PBEsol run on LiGe2 [#166], +1% uniaxial strain along [0001] finished: density of states within about 0.2 eV of the Fermi level = 0.343 states/eV per atom, mean Fermi velocity = 7.511 10⁵ m/s, energy relative to the unstrained cell = 0.268 meV/atom, uniaxial stress, positive in tension = 0.447 GPa
PBE0 run on MgHgMn2Te4 [R3m] (remark: not the ground state) finished: magnetic moment = 1.2 μB/atom
PBEsol run on ScPtCu2 [P4/mmm] finished: volume = 14 Å³/atom
rSCAN run on Rb2LiRhF6 [#225] finished: theoretical smallest direct gap = 2.372 eV
LDA run on In4NPAs2 [P3m1], at 2 GPa finished: theoretical band gap = 0.0 eV
PBEsol+U+SOC run on Nd2AlNO3 [#107] finished: theoretical band gap = 0.7 eV
BEEF-vdW run on Nb5Cu [#123] finished: lowest optical phonon at the zone centre (negative if imaginary) = 80.51 cm⁻¹
PBEsol run on CdInAsS [#160] finished: formation energy = -0.4 eV/atom
r²SCAN+rVV10 run on Bi4Se4TeS [#12] finished: volume = 30 Å³/atom
rVV10 run on NbSSe [#160] finished: density = 5.257 g/cm³, mean distance to the nearest neighbour = 2.548 Å, lattice constant a = 3.441 Å, lattice constant c = 37.69 Å, mean distance from the Nb site to its 6 nearest neighbours = 2.572 Å
PBEsol run on K2BaMnV2O8 [#164] finished: electron effective mass = 1.57 m_e
r²SCAN run on BaCaSnBiO6 [#216], at 9 GPa finished: volume = 14 Å³/atom
HSE12 run on Zr2AuGa3 [R-3m] finished: theoretical band gap = 0.0 eV
HSEsol run on Cr3Fe [Pm-3n] (remark: doubtful) finished: volume = 11 Å³/atom
PBEsol run on LiSr2AgP2 [#38] finished: volume = 22 Å³/atom
evGW0@r²SCAN run on Ca3VN3 [Cmcm] finished: theoretical band gap = 1.4 eV
r²SCAN+rVV10 run on HfMnCoSn [#216], on the lattice of TiMnCoSn (remark: doubtful: the run may have ended in a false, metastable or unconverged electronic or spin state) finished: magnetic moment = 0.9 μB/atom
WC run on CrPt5As [#123] finished: magnetic moment = 0.5 μB/atom
PBEsol run on Pd2Pt3Ni2 [#107], on the lattice of Co2Pt3Ni2 finished: mean distance to the nearest neighbour = 2.520 Å, mean distance from the Pd site to its 12 nearest neighbours = 2.651 Å
MS2 run on AgBiSiSe4 [#82] finished: volume = 27 Å³/atom
CHGNet 0.3.0 (machine-learned potential) run on Ti3MoRu3Co [P4mm] finished: volume = 14 Å³/atom
TM run on YZn2Al [#63] finished: density of states within about 0.2 eV of the Fermi level = 0.314 states/eV per atom
r²SCAN run on MnZnGa4O8 [#216], -1% biaxial strain in the (111) plane finished: largest spin moment on one atom = 4.453 μB, energy relative to the unstrained cell = 2.457 meV/atom, mean in-plane stress, positive in tension = -3.638 GPa
r²SCAN run on Ca2CoAlO6 [#12] finished: density of states within about 0.2 eV of the Fermi level = 0.389 states/eV per atom, spin polarisation near the Fermi level = -99.82 %, largest spin moment on one atom = 1.144 μB